Q: What does DFT-HSE06 give for Ir2SbAsTe2 (P21)?
A: The enthalpy of mixing ΔH_mix from the Pca21 end members IrAsTe and IrSbTe is 25.09 meV atom⁻¹.